## HfSiO4 [I41/amd], Sc on Hf's site, charge 0, spin 1/2, about C1 symmetry
PBEsol on HSE06 geometries results
remark: a lower, rearranged state exists
total net spin on hafnium atoms: -0.02 electrons
total net spin on oxygen atoms: 1.03 electrons
total net spin on scandium atoms: 0.00 electrons
total net spin on silicon atoms: -0.01 electrons

## α-quartz SiO2 [P3221], Hf on Si's site next to S on O's site, charge +3, spin 1/2, about C1 symmetry
HSE06 hybrid DFT results
total net spin on hafnium atoms: 0.00 electrons
total net spin on oxygen atoms: 0.27 electrons
total net spin on sulfur atoms: 0.72 electrons
total net spin on silicon atoms: 0.00 electrons

## ordered Hf$_{0.5}$Zr$_{0.5}$O$_2$ [Pc], antimony atom occupying a hafnium lattice site, spin-1/2 center of approximate C1 symmetry in the 0 charge state, polar o-phase, Hf and Zr ordered on alternate (001) planes
r2SCAN on HSE06 geometries results
remark: this charge is never the stable one
total net spin on hafnium atoms: 0.02 electrons
total net spin on oxygen atoms: 0.61 electrons
total net spin on antimony atoms: 0.33 electrons
total net spin on zirconium atoms: 0.04 electrons